crystal	symmetry	system	method	density of states within about 0.4 eV of the Fermi level [states/eV per atom]
Ca3Au8Si3	P-1, #2	neutral silicon on the gold site (site 4 of 4), 28-site supercell	mTASK	0.294